AlH2 adsorbed on Al/Ni-terminated NiAl(110) | optB88-vdW//rev-vdW-DF2 (remark: the same calculation in rev-vdW-DF2 missed its lab check) | formation energy (against Al(s) and H2(g)): -0.67 eV
the gas-phase ion-pair formation e⁻ + ZrCl4(OMe2) → ZrCl4⁻ + Me2O⁺ + e⁻ | ωB97M-V//ωB97X-D3(BJ) (remark: not checked against measurements) | thermochemical threshold energy at 0 K: 8.81 eV
elementary step Al(CH2CHCH2)Cl2* → AlCl2* + CH2CHCH2* on RhAl(110) with mixed Al/Rh termination | harmonic transition-state theory on r2SCAN+rVV10//rev-vdW-DF2 (remark: the same calculation in rev-vdW-DF2 missed its lab check on barriers) | log10 of the forward rate constant in s⁻¹ (200 °C): 10.2 | log10 of the forward rate constant in s⁻¹ (300 °C): 10.6 | log10 of the forward rate constant in s⁻¹ (400 °C): 10.9 | log10 of the backward rate constant in s⁻¹ (300 °C, per site at unit coverages): 7.4 | log10 of the reaction probability per collision from the gas (300 °C): 0.0
gaseous WO2F, partial pressure 10 Pa in 100 Pa of N2 | unimolecular rate theory on ωB97M-V//PBE0-D3(BJ) (remark: this method missed its lab check on main-group rates; spin-contaminated) | log10 of an upper bound on the total one-step unimolecular decomposition rate in s⁻¹ (100 °C): -69.8 | log10 of an upper bound on the total one-step unimolecular decomposition rate in s⁻¹ (200 °C): -52.2 | log10 of an upper bound on the total one-step unimolecular decomposition rate in s⁻¹ (300 °C): -40.9 | log10 of an upper bound on the total one-step unimolecular decomposition rate in s⁻¹ (400 °C): -32.9
amorphous Si3N4 with 4.3 NH2 and 4.3 NH per nm², reaction C7H5O2* + H* → PhCOOH at a full inhibitor layer of benzoic acid (bound by PhCOOH + NH2* → C7H5O2* + NH3; 4.3 per nm²), 1.16 nm² cell | transition-state theory on optB88-vdW//r2SCAN+rVV10 (remark: r2SCAN+rVV10 missed its lab check on layers' densities and losses; its edge-sharing tetrahedra may be unusually reactive; one patch of a glass that a learned potential made; other bonds change too; the loss may only thin the layer; the saddle may be that of another motion; the slab has a lower form) | log10 of the net rate per site in s⁻¹, ignoring competing reactions (150 °C): -22.5 | log10 of the net rate per site in s⁻¹, ignoring competing reactions (250 °C): -14.5 | log10 of the net rate per site in s⁻¹, ignoring competing reactions (350 °C): -9.1 | log10 of the net rate per site in s⁻¹, ignoring competing reactions (450 °C): -5.3
NaCl-type AlN with titanium substituting for 4.17% of the cations and carbon for 4.17% of the anions, relaxed lattice parameters and positions (zero stress), one Al46Ti2C2N46 SQS, no configurational averaging | r²SCAN (remark: not checked against measurements) | lattice constant a: 4.059 Å
am-InGaZnO4, In atom (neighbours O at 2.04, 2.09, 2.12 and 2.23 Å; nearest metal Ga at 2.95 Å; 2.37 Å from the defect) at an O vacancy (charge +1; the missing O was bonded to 1 In, 1 Ga and 1 Zn; nearest metals Ga at 1.7 Å, Zn at 2.1 Å, In at 2.4 Å, Zn at 3.0 Å and Ga at 3.5 Å) | LAK on r2SCAN geometries (remark: not checked against measurements; a learned potential made the glass; the isotropic part lacks core polarization; this form is never the stable one in HSE06) | isotropic ¹¹⁵In hyperfine coupling: 109 MHz | principal ¹¹⁵In hyperfine value (smallest in size): 93.0 MHz | principal ¹¹⁵In hyperfine value (middle in size): 97.0 MHz | principal ¹¹⁵In hyperfine value (largest in size): 137 MHz
clean p(2×2)-reconstructed Si(100) surface with asymmetric (buckled) dimers after uptake of 1.7 Cl atoms/nm², 1.18 nm² surface cell | r2SCAN+rVV10 (remark: from a provisional projection) | mean ICOHP of the intact back bonds to Si before the modification (surface Si bonded to 1 Cl of the added atoms): -5.59 eV | mean ICOHP of the intact back bonds to Si after the modification (surface Si bonded to 1 Cl of the added atoms): -5.28 eV
SiCl3 + rearranged SiH3O⁺ + 2e⁻ channel in the electron ionization of gas-phase SiCl3(OSiH3) | r2SCAN-D4//ωB97X-D3(BJ) (remark: not checked against measurements) | thermochemical threshold energy at 0 K: 11.82 eV
HfO2 in the tetragonal P42/nmc structure with Ba replacing 3.12% of the cations, charge-balanced by vacancies on 1.56% of the O sites, -1% biaxial strain relative to the polar phase's (111) plane, lowest-energy orientation for this phase, one Hf31BaO63 SQS cell | LDA (remark: not checked against measurements; the tetragonal cell is distorted, and is tetragonal only on average) | theoretical band gap (counting any defect levels): 4.24 eV
the gas-phase dissociation SeMeCl → SeCl + CH3 | ωB97M-V//ωB97X-D3(BJ) (remark: not checked against measurements) | bond dissociation energy at 0 K: 2.59 eV
methylated a-SiO2 slab modeling SiOCH, bearing 2.8 Si-CH3 groups and 1.4 OH groups per nm², NH3 adsorbed on a full inhibitor layer of (dimethylamino)trimethylsilane (bound by SiMe3(NMe2) + H* → SiC3H9* + C2H7N; 0.7 per nm²), 1.45 nm² supercell, gas pressure 10 Pa | transition-state theory on HSE06-D3(BJ)//r2SCAN+rVV10 (remark: r2SCAN+rVV10 missed its lab check on layers' densities and losses; one patch of a glass that a learned potential made; the slab may have a lower form) | log10 of the equilibrium fractional coverage by the intact molecule, ignoring reactions (250 °C): -6.9